Calculated properties

Crystal & Case & Method & Remark & Result \\
\hline
α-cristobalite SiO$_2$(101) with 4.9 Q³ silanols/nm² & Si atom (in C3H9NSi; bonded to N and C, and to O of the surface) of the adsorbed product of the step O-SiMe2(NMe2)* + H → O-SiMe(NMe2)* + CH4 (earlier: SiMe2(NMe2)2 binds at O-H and loses NMe2 as HNMe2), adsorption density 0.61 nm⁻² & PBEsol ΔSCF on r2SCAN+rVV10 geometries & its lab check passed, but had no case like this; the product may have lower forms & Si 2p3/2 XPS binding energy referred to the vacuum level of the surface before adsorption and calibrated to a single measured peak 106.93 eV; ΔE$_B$(Si 2p3/2) relative to the substrate line -1.47 eV \\
bare NiSi(010), in the setting Pnma, whose b is the shortest axis & surface Si atom (bonded to 4 Ni and Si, and to N of the adsorbate; level with the adsorbate-free surface's top heavy atom) beside reacted trisilylamine (split into H7NSi3 (on Ni and Si), H (on Si) and H (on Ni)), coverage 0.89 per nm² & PBEsol ΔSCF on r2SCAN+rVV10 geometries & its lab check passed, but had no case like this; the thin slab distorts; the surface is metastable, as it has a lower form; other products may be lower & silicon 2p3/2 electron binding energy below the Fermi level after calibration against a single experimental peak 99.97 eV; ΔE$_B$(Si 2p3/2) relative to the substrate line 0.20 eV \\
non-crystalline Al$_2$O$_3$ carrying 7.2 fluorine atoms per nm² of surface & Si atom (bonded to N and 3 C) of intact adsorbed SiMe3(NMe2), adsorption density 0.90 nm⁻² & PBEsol ΔSCF on r2SCAN+rVV10 geometries & its lab check passed, but had no case like this; one small patch, and a learned potential made the glass; the surface is metastable, as it has a lower form; a bond of the surface opens & Si 2p3/2 XPS binding energy referred to the vacuum level of the surface before adsorption and calibrated to a single measured peak 107.27 eV \\
clean Si(100)-p(2×2) surface with asymmetric dimers & surface Si atom (bonded to H and 3 Si; 0.2 Å below the adsorbate-free surface's top heavy atom) beside reacted GeH4 (split into GeH3 (on Si) and H (on Si)), adsorption density 0.85 nm⁻² & r2SCAN ΔSCF on r2SCAN+rVV10 geometries & its lab check passed, but had no case like this; other products may be lower & Si 2p3/2 XPS binding energy referred to the vacuum level of the surface before adsorption and calibrated to a single measured peak 104.18 eV; ΔE$_B$(Si 2p3/2) relative to the substrate line -0.07 eV; Si 2p3/2 BE shift from the substrate line (initial-state part only) -0.24 eV; relaxation contribution to the Si 2p3/2 chemical shift with respect to the substrate peak 0.17 eV \\
TiN(111), with a full layer of NH in the places of the next N & Si atom (in C3H9Si; bonded to 3 C, and to N of the surface) of the adsorbed product of the step N-H* + SiMe3(NMe2) → N-SiMe3* + HNMe2, coverage 1.08 per nm² & r2SCAN ΔSCF on r2SCAN+rVV10 geometries & its lab check passed, but had no case like this; an idealized termination; the product may have lower forms; the hole is probably overscreened in this small cell & silicon 2p3/2 electron binding energy below the Fermi level after calibration against a single experimental peak 100.99 eV \\
amorphous Si2N2O with 1.7 NH2, 3.4 OH and 3.4 NH per nm² & surface Si atom (bonded to O and 3 N; 2.1 Å below the surface's top heavy atom) & PBEsol ΔSCF on r2SCAN+rVV10 geometries & its lab check passed, but had no case like this; one small patch, and a learned potential made the glass; the surface is metastable, as it has a lower form & Si 2p3/2 XPS binding energy on the vacuum scale with single-line experimental calibration 106.94 eV; ΔE$_B$(Si 2p3/2) relative to the substrate line 0.48 eV \\
bare Mo(110) & Si atom (in C4H12NSi; bonded to N and 2 C, and to 2 Mo of the surface) of reacted SiMe3(NMe2) (split into C4H12NSi (on Mo) and CH3 (on Mo)), coverage 0.89 per nm² & RPBE ΔSCF on r2SCAN+rVV10 geometries & its lab check passed, but had no case like this; other products may be lower & silicon 2p3/2 electron binding energy below the Fermi level after calibration against a single experimental peak 100.31 eV \\
H:Si$_{0.5}$Ge$_{0.5}$(100)-(2×1) with both atoms of every dimer singly H-terminated & surface Si atom (bonded to 3 Ge, and to Si of the adsorbate; 0.1 Å above the adsorbate-free surface's top heavy atom) beside the adsorbed product of the step Si-H* + SiMe3(NMe2) → Si-SiMe3* + HNMe2, adsorption density 0.82 nm⁻² & HSE06 ΔSCF on r2SCAN+rVV10 geometries & its lab check passed, but had no case like this; one random arrangement of the alloy; the product may have lower forms & Si 2p3/2 XPS binding energy referred to the vacuum level of the surface before adsorption and calibrated to a single measured peak 103.88 eV; ΔE$_B$(Si 2p3/2) relative to the substrate line -0.12 eV \\
clean Si-Co-Si trilayer-terminated CoSi$_2$(111) & surface Si atom (bonded to 3 Co and 3 Si, and to F of the adsorbate; 0.1 Å above the adsorbate-free surface's top heavy atom) beside reacted hexafluorobutadiene (split into C4F5 (on Co and Si) and F (on Si)), adsorption density 0.91 nm⁻² & RPBE ΔSCF on r2SCAN+rVV10 geometries & its lab check passed, but had no case like this; other products may be lower & silicon 2p3/2 electron binding energy below the Fermi level after calibration against a single experimental peak 99.89 eV; ΔE$_B$(Si 2p3/2) relative to the substrate line 0.40 eV \\
non-crystalline HfO$_2$ carrying 6.7 OH per nm² of surface & Si atom (bonded to O and 3 C) of intact adsorbed SiMe3(OMe), adsorption density 0.84 nm⁻² & r2SCAN ΔSCF on r2SCAN+rVV10 geometries & its lab check passed, but had no case like this; one small patch, and a learned potential made the glass & Si 2p3/2 XPS binding energy referred to the vacuum level of the surface before adsorption and calibrated to a single measured peak 105.90 eV \\
adsorbate-free Ru (0001) facet & Si atom (bonded to N and 3 C; one of 2 alike) of intact adsorbed SiMe3(NHSiMe3), adsorption density 0.99 nm⁻² & PBEsol ΔSCF on r2SCAN+rVV10 geometries & its lab check passed, but had no case like this; at best metastable, as a reacted form is lower & silicon 2p3/2 electron binding energy below the Fermi level after calibration against a single experimental peak 100.41 eV \\
NH$_2$- and NH-covered beta-phase Si$_3$N$_4$(0001) (6.0 and 6.0 per nm², respectively) & Si atom (in Cl4H2NSi2; bonded to N, Cl and Si, and to N of the surface) of the adsorbed product of the step N-Si(SiCl3)Cl2* + NH3 → N-Si(SiCl3)Cl(NH2)* + HCl (earlier: Si2Cl6 binds at N-H and loses Cl as HCl; SiCl3 = trichlorosilyl), adsorption density 0.67 nm⁻² & HSE06 ΔSCF on r2SCAN+rVV10 geometries & its lab check passed, but had no case like this; the product may have lower forms & Si 2p3/2 XPS binding energy referred to the vacuum level of the surface before adsorption and calibrated to a single measured peak 105.85 eV; ΔE$_B$(Si 2p3/2) relative to the substrate line 1.17 eV \\